Compound & System & Functional & Remark & Reaction energy to the adsorbed products, relative to the separated reactants [eV] \\
\hline
bare ruthenium(0001) & reaction Hf(NO3)4 → HfN4O12* (with its ring open) at a full inhibitor layer of bis(dimethylamino)dimethylsilane (bound by SiMe2(NMe2)2 → SiC6H17N2* + ½ H2; 1.9 per nm²), less one molecule per cell,, 1.57 nm² periodic slab model & rev-vdW-DF2//r2SCAN+rVV10 & not checked against measurements; other bonds change too & -6.32 \\